Simulation summary

Sr₂TaN₃ in C2/c (T = 300 K) was studied in r²SCAN, where its percentage ratio of third-order to harmonic forces under classical thermal sampling equals 15, its 100 × τ_4ph⁻¹/τ_total⁻¹ for heat-carrying modes equals 9 and its off-diagonal contribution to lattice thermal conductivity in percent equals 16.
Within r²SCAN, Zr₄BN in Imma is found to have a λ of 0.20, a percentage of the electron-phonon coupling constant λ from the three lowest branches of 15 %, a superconducting critical temperature T_c of 0.00 K, an anisotropic superconducting transition temperature of 0.00 K, a renormalized Sommerfeld coefficient γ_0(1 + λ_ep) of 5.8 mJ/(K² mol of formula units) and a DOS at E_F summed over both spin channels of 0.34 per eV per atom.
Within r²SCAN+SOC, orthorhombic Ca₂Si (remark: The undoped crystal's own electrons and holes change the coefficient by 10 μV/K or more up to 10¹⁸ per cm³ at 600 K and up to 10¹⁹ at 900 K, and the second set's often at heavier doping and lower temperature too. Those values, of which some even have their sign reversed, hang on the gap, and on giving electrons and holes the same relaxation time. r2SCAN usually makes a gap too narrow. HSE06 gives these bands a gap of 0.71 eV) is found to have a S_c (undoped, 300 K) of -415 uV/K, a S_c (undoped, 600 K) of -294 uV/K and a S_c (undoped, 900 K) of -277 uV/K.
Within r²SCAN, BaCdAs₂O₇ in P1̄ (T = 300 K) is found to have a lattice thermal conductivity of 1.2 W/mK, an isotope-pure lattice thermal conductivity (LTC) of 1.2 W/mK, a lattice thermal conductivity κ_L for 100 nm grains of 1.0 W/mK, a thermal diffusivity of the lattice of 0.56 mm²/s, a volumetric heat capacity at constant volume of 2.14 MJ/(m³ K) and a specific-heat-weighted anharmonic phonon linewidth in percent of frequency of 3.9.
ordered Rb₀.₈₇₅Na₀.₁₂₅Si in Pa3̄ was studied in r²SCAN (remark: without LO-TO splitting), where its highest Γ-point phonon frequency equals 489 cm-1.
Ca₃Ga₂P₄ in Pnnm (T = 600 K) was studied in r²SCAN, where its a-axis phonon thermal conductivity κ_ph equals 1.3 W/mK, its LTC along the b-axis equals 1.4 W/mK and its κ_lat (c axis) equals 2.9 W/mK.
Within r²SCAN+SOC, electron transport in Cs₃ReO₅ in Cmcm is found to have a S at carrier concentration 1e+18 cm⁻³ and T = 900 K of -749 uV/K, a S at carrier concentration 1e+19 cm⁻³ and T = 900 K of -551 uV/K, a S at carrier concentration 1e+20 cm⁻³ and T = 900 K of -352 uV/K and a S at carrier concentration 1e+21 cm⁻³ and T = 900 K of -154 uV/K.
Ca₂Zn₆Ge₃ in P6̄2m was studied in r²SCAN, where its temperature coefficient of resistivity at 300 K equals 0.35 % per K, its electrical resistivity at 77 K equals 11 micro-ohm cm, its resistivity of a 8 nm nanowire along the most favorable of the three axes at 300 K equals 42 micro-ohm cm, its 300 K current-weighted mean free path of conduction electrons equals 6.0 nm, its Drude scattering time τ at 300 K equals 9.0 fs and its electronic thermal conductivity from the Wiedemann–Franz law at 300 K equals 13 W/mK.
Within r²SCAN+rVV10, VO(AsO₄) in P2₁/c (T = 300 K) is found to have a phonon frequency at 50% of cumulative κ_lat (grain size 100 nm) of 86 cm-1 and a phonon frequency at 90% of cumulative κ_lat (grain size 100 nm) of 301 cm-1.
Within HSE06+SOC, electron transport in CuAlGeS₄ in I4̄ is found to have a S at carrier concentration 1e+18 cm⁻³ and T = 300 K of -471 uV/K, a S at carrier concentration 1e+19 cm⁻³ and T = 300 K of -277 uV/K, a S at carrier concentration 1e+20 cm⁻³ and T = 300 K of -120 uV/K and a S at carrier concentration 1e+21 cm⁻³ and T = 300 K of -57 uV/K.
Within r²SCAN+rVV10, CrPS4 in P-1 (at 300 K) is found to have a 50% thermal conductivity accumulation frequency of 53 cm-1 and a 90% thermal conductivity accumulation frequency of 197 cm-1.
Within r²SCAN, TlBa₂(OH)₇ in C2/c is found to have a volume per atom of 11.9 Å^3/atom.